Simulation summary

crystal  case  functional  remark  result
Cl at the (11-23)[1-100] symmetric tilt grain boundary in hcp Ru  substituting for Ru 1.0 Å from the boundary plane, one solute atom per 0.83 nm²  r²SCAN  this method missed its lab check  ΔE_seg (bulk Ru substitutional reference, negative = exothermic segregation) -1.74 eV
nickel segregated at the Ru(0001)∥Ta-terminated WC-type TaN(0001) coincidence interface  one solute atom per 1.01 nm², matched at 16:13 surface cells, rotated by 13.9°, TaN strained by 2.2% and 2.2%  PBEsol  not checked against measurements; an idealized interface, with no sites tried inside the TaN  lowest segregation energy, referenced to a substitutional site in bulk Ru (negative values favour segregation) -0.72 eV